Computed values

We ran HSE06 on oxygen vacancy near the Al2SiO5/GaN(0001) interface (3.0 Å into amorphous Al2SiO5 from interface 1 (Ga face, (0001), of GaN against Al2SiO5), site bonded to 1 Al + 1 Si) (remark: one site in one model; a metastable level; this method missed its lab check) and found that its (+1/0) charge transition level above the VBM of GaN is 1.47 eV, its conduction band minimum of GaN minus the (+1/0) charge transition level is 1.74 eV, its E(+1/0) − EV, with EV of amorphous Al2SiO5 is 2.30 eV and its (+1/0) charge transition level below the CBM of amorphous Al2SiO5 is 3.42 eV. We ran r²SCAN on an In atom (with a share of the trapped electrons; neighbours O at 2.10, 2.21, 2.24, 2.29 and 2.37 Å; nearest metal Ga at 3.10 Å; 2.06 Å from the defect) at an O vacancy (charge 0; the missing O was bonded to 2 In and 1 Ga; nearest metals In at 1.9 Å, In at 2.1 Å, Ga at 2.2 Å, In at 3.6 Å and In at 3.6 Å) in In-Ga-O in the amorphous phase (In:Ga at. ratio 2:1) (remark: such values missed their lab check, which had only other elements; a learned potential made the glass; it may ionize in a larger cell; the sign means little, as η is near 1) and found that its ¹¹⁵In C_Q is -128 MHz and its asymmetry parameter η of the electric field gradient tensor is 0.99. We ran PBEsol ΔSCF on r2SCAN+rVV10 geometries on a Br atom (bonded to Ti, and to Ir of the surface; one of 3 alike) of intact adsorbed TiBr4 on bare Ir(111) (coverage 0.98 per nm²) (remark: its lab check passed, but had no case like this) and found that its Br 3d5/2 core-level binding energy (CLBE, Fermi-level reference, aligned to one measured peak) is 68.67 eV. When a Zn atom (bonded to 4 O; 2.67 Å from the defect) at interstitial H (charge +1; as a hydroxyl; nearest metals Zn at 2.5 Å, Zn at 2.6 Å, Zn at 2.6 Å, Zn at 2.7 Å and Zn at 2.7 Å) in Ga-Zn-O in the amorphous phase (Ga:Zn at. ratio 1:5) is calculated with r²SCAN (remark: such values missed their lab check; a learned potential made the glass; includes a lasting rearrangement of the glass), the C_Q(⁶⁷Zn) is 25.8 MHz and the asymmetry parameter η of the electric field gradient tensor is 0.37. We ran HSE06 ΔSCF on r2SCAN+rVV10 geometries on a surface N atom (bonded to 3 Si, and to Si of the adsorbate; level with the adsorbate-free surface's top heavy atom) beside intact adsorbed SiF4 on bare β-Si3N4(0001) (coverage 0.67 per nm²) (remark: its lab check passed, but had no case like this; the surface is metastable, as it has a lower form; partly dissociated, with a bond stretched by over 18%; at best metastable, as a reacted form is lower) and found that its N 1s BE (vs. E_vac of the adsorbate-free surface, one-point calibration to experiment) is 404.92 eV and its XPS chemical shift of N 1s from the substrate component is 2.26 eV. When an NbOI2-type monolayer of TaOClBr (Cl and Br on alternate bridges, with the metals paired across Cl) (relaxed from a polar start) is calculated with PBEsol (remark: not checked against measurements; it has no polar well), the E_VBM − E_vac (top side) is -5.568 eV and the conduction band minimum relative to the top vacuum level is -4.751 eV. When an O atom (bonded to 2 Si at 1.61 to 1.65 Å with an angle of 135°; 3.4 Å from the defect's centre; 1.4 Å into the amorphous SiO2 from the interface) at a Ge dangling bond (backed by two Si and one Ge) (charge -1; 0.7 Å into the Si0.25Ge0.75 from the interface) in a stack of SiO2 on the (001) surface of relaxed Si0.25Ge0.75 is calculated with HSE06 (remark: one small model of the interface; the alloy is an ordered stand-in), the ground-state intrinsic atomic orbital charge q_IAO of O is -0.92 e. When Pt(Si)–O(i) in Si-I (ground-state configuration in each charge state) is calculated with HSE06, the thermodynamic transition level ε(0/-1) relative to the valence band maximum at a hydrostatic volumetric strain of -1.5% is 0.950 eV, the thermodynamic transition level ε(0/-1) relative to the valence band maximum at a hydrostatic volumetric strain of +1.5% is 0.940 eV, the (0/-1) transition level above the valence band maximum under +2% biaxial (001) in-plane strain, for the lowest-energy orientation is 0.769 eV, the (0/-1) charge transition level above the VBM at -1% strain under uniaxial stress along [110], most favorable defect orientation is 0.936 eV and the (0/-1) charge transition level above the VBM at +1% strain under uniaxial stress along [110], most favorable defect orientation is 0.915 eV. We ran optB88-vdW//rev-vdW-DF2 on HCl adsorbed on Al-terminated Ni2Al3(10-11) (remark: the same calculation in rev-vdW-DF2 missed its lab check; some starts fell apart, so it may be short-lived) and found that its Ead (negative = bound) is -0.29 eV. We ran PBEsol on HSE06 geometries on Ge(Al)–O(N) in w-AlN (charge -1, spin 1/2, about C1 symmetry, nucleus: Al with 4 N at 1.85 to 1.90 Å, 3.14 Å from the atom with the most spin) (remark: this charge is never the stable one; the isotropic part lacks core polarization) and found that its ²⁷Al Fermi contact coupling A_iso is 19.4 MHz and its ²⁷Al anisotropic hyperfine constant b (A∥ = a + 2b) is 0.82 MHz. We ran r²SCAN on an O atom (bonded to 1 In and 2 Ga; to 2 In and 2 Ga without the defect; 2.40 Å from the defect) at an O vacancy (charge +2; the missing O was bonded to 3 In and 1 Ga; nearest metals In at 2.3 Å, In at 2.4 Å, Ga at 2.4 Å, In at 2.5 Å and Ga at 3.7 Å) in a-InGaZnO (In:Ga:Zn = 3:2:1) (remark: such values missed their lab check; a learned potential made the glass) and found that its ¹⁷O C_Q is 3.78 MHz and its asymmetry parameter η of the electric field gradient tensor is 0.78. When N(O)–Cu(i) in monoclinic HfO2 (P2_1/c) (charge -1, spin 1/2, on the O site with 4 Hf at a mean 2.20 Å, about C1 symmetry, nucleus: Hf with 7 O at 2.03 to 2.29 Å, 4.3 Å from the atom with the most spin) is calculated with PBEsol on HSE06 geometries (remark: hardly checked against measurements for such a metal; this charge is never the stable one; the orbital term is left out, and may be large; the isotropic part lacks core polarization), the isotropic hyperfine coupling constant of ¹⁷⁷Hf is 44.6 MHz and the axial part (A∥ − A_iso)/2 of the ¹⁷⁷Hf hyperfine tensor is 1.41 MHz. When the surface reaction Si3H8* → SiH3SiH2SiH2* + H* on CsCl-type RuSi (110), Ru/Si-terminated, carrying 12.3 O per nm² beforehand (in-plane cell area 0.97 nm²) is calculated with harmonic transition-state theory on rev-vdW-DF2 (remark: this method missed its lab check on clean surfaces' barriers; the layer has a lower arrangement that the search missed; the surface itself rearranges; counts from the reactant's rearranged layer; the search may have missed a lower arrangement of the layer; may include a further rebuilding of the surface; any barrier to entering the layer is left out), the log10(reaction probability per collision from the gas) at 300 °C, site blocking by the layer ignored is -6.2. We ran LAK on r2SCAN geometries on a Zn atom (bonded to 5 O at 1.93 to 2.22 Å) in amorphous In-Zn oxide (In:Zn = 1:2) (defect-free, quenched sample 3) (remark: such values missed their lab check; a learned potential made the glass) and found that its C_Q(⁶⁷Zn) is -30.9 MHz. When BP (F-43m) with Si on 3.12% of the P sites (1.3×10²¹ cm⁻³) (periodic array of neutral dopants, at the undoped r2SCAN lattice) is calculated with r²SCAN (remark: the same calculation in HSE06 missed its lab check), the SOC-induced change in optical effective mass (undoped host, rigid bands, same hole concentration) is 1 %. We ran HSE06 on Zr on Sc's site next to a vacancy of O in cubic Sc2O3 (Ia-3) (in its lowest form at each charge) (remark: the supercell may bias an open shell's anisotropy; not checked against measurements) and found that its minimum dE_f/dε over defect orientations for biaxial tensile strain in the (001) plane, charge state 0 is -37 meV/%, its max. slope of formation energy vs. (001) biaxial tensile strain across orientational variants of the defect, charge 0 is -2 meV/%, its dE_f/dε for uniaxial stress ∥ [110] (ε > 0 in tension, q = 0, min. over orientations) is -26 meV/% and its strain derivative of the defect formation energy for uniaxial stress along [110] (tensile strain positive), charge state 0, maximum over defect orientations is 8 meV/%. When NH2NH adsorbed on Ru(10-15) precovered with 0.6 cymene per nm² (1.69 nm² cell, cymene: p-cymene) is calculated with rev-vdW-DF2 (remark: this method missed its lab check on clean surfaces; the search may have missed a lower arrangement of the layer; the clean surface was searched harder than the layer; the clean surface's cell may differ in width), the change in adsorption energy relative to the clean surface (positive = weaker binding) is 0.34 eV. When B(Si)–P(Si) in sinoite (Si2N2O) (ground-state configuration in each charge state) is calculated with r²SCAN (remark: the pair may not be bound; not checked against measurements), the lowest principal value of the defect elastic dipole, q = -2, Fermi energy at the valence-band maximum (expansion positive) is -7.0 eV, the median eigenvalue of Pij for q = -2 and EF = Ev (positive = lattice expansion) is 2.3 eV and the largest eigenvalue of the defect force-dipole tensor at charge -2, with the Fermi level at the valence band edge (positive when the defect expands the lattice) is 9.4 eV. When an In atom (neighbours O at 2.11, 2.14, 2.20, 2.24 and 2.32 Å; H at 1.87 Å; nearest metal Ga at 3.02 Å; 1.87 Å from the defect) at an O vacancy with one H 2.5 Å away (charge 0; as H on metal; the missing O was bonded to 1 In and 3 Ga; the metals nearest to the vacant site are Ga at 1.8 Å, Ga at 2.0 Å, Ga at 2.3 Å, In at 2.6 Å and Ga at 3.2 Å) in In-Ga-O in the amorphous phase (In:Ga at. ratio 1:2) is calculated with HSE06 on r2SCAN geometries (remark: not checked against measurements; a learned potential made the glass; this method's Ga and In couplings were 30 to 70% too small in two measured radicals; the isotropic part lacks core polarization; this form is never the stable one in HSE06), the isotropic hyperfine parameter a for In-115 is -54.8 MHz, the weakest principal hyperfine coupling to the indium-115 nucleus is -49.5 MHz, the intermediate-magnitude principal value of the ¹¹⁵In hyperfine tensor is -56.9 MHz and the ¹¹⁵In HFCC (largest-magnitude principal component) is -57.9 MHz. When the recoil ejection of O from the surface of rearranged form of fluorinated wurtzite ZnO(10-10), with F (O recoil perpendicular to and away from the surface, site 1.75 Å below the outermost atom, 4 O–Zn surface bonds, cell area 1.34 nm², 0 K) is calculated with r2SCAN molecular dynamics (remark: not checked against measurements; from the kinematics of one elastic head-on hit from behind, so not a sputtering threshold), the minimum He projectile energy E_min for the threshold recoil is 12.0 eV, the minimum Ne projectile energy E_min for the threshold recoil is 7.81 eV, the minimum Ar projectile energy E_min for the threshold recoil is 9.44 eV, the minimum Kr projectile energy E_min for the threshold recoil is 14.3 eV, the minimum Xe projectile energy E_min for the threshold recoil is 19.9 eV and the incident e⁻ energy at the onset of ejection by direct momentum transfer is 53.4 keV. When C(B)–V(N) in h-BN (P6_3/mmc) (at the measured lattice, charge +1, spin 1/2, about C2v symmetry, nucleus: N with 1 C at 1.32 Å and 2 B at 1.48 to 1.50 Å, 1.32 Å from the atom with the most spin, mean of 2 alike) is calculated with DD-PBE0 on HSE06 geometries, the isotropic ¹⁴N hfcc is 11.5 MHz, the ¹⁴N anisotropic hyperfine constant b (A∥ = a + 2b) is 3.14 MHz, the CQ(¹⁴N) is 1.45 MHz and the net unpaired spin inside the atomic Voronoi polyhedron is 0.019 electrons. We ran r2SCAN molecular dynamics on the Ga primary knock-on atom (PKA) in ordered In0.5Ga0.5As (CuAu-ordered zinc blende, PKA bonded to 4 As, 144-atom supercell, 0 K, recoil ≈3° off [100], 51° from the nearest bond direction, impact parameter 1.9 Å to the As atom 4.5 Å ahead, single trajectory at E_PKA = 17.2 eV) and found that its instantaneous KE of the primary recoil (t = 650.26 fs) is 0.08 eV. When a single Ni adatom on Rh(111) under 1.5% of biaxial compression is calculated with transition-state theory on RPBE with PBEsol's prefactor (remark: not checked against measurements; functionals disagree on its spin; only a scale, as the barrier is under 3 kT), the single-path hopping rate in the most favorable direction at 400 °C is 2.1e+11 s⁻¹. When the etch step (*O)3Si(OH) + HF(g) + NH3(g) → (*O)3SiF + H2O(g) + NH3(g) (HF replacing OH, with NH3 as the proton's relay) on α-quartz SiO2(10-10) with 7.6 vicinal silanols per 100 Å² (simulation cell of 1.31 nm²) is calculated with r2SCAN+rVV10 (remark: this method missed its lab check on barriers; a higher saddle may lie on the way; the saddle covers only a later part of the step), the ΔETS vs. isolated reactants is -0.69 eV.